AlGa3As4 (space group Pm, monoclinic), biaxially strained by +1% in the (001) plane; GGA-PBEsol; harmonic average of the effective mass of holes over crystal directions 0.116 mₑ; energy relative to the unstrained structure 2.234 meV per atom; average in-plane stress (tensile positive) 1.573 GPa
AlGaN2 (space group R3m, rhombohedral), biaxially strained by +1% in the (0001) plane; HSE06@PBE; calculated minimum vertical band gap 3.699 eV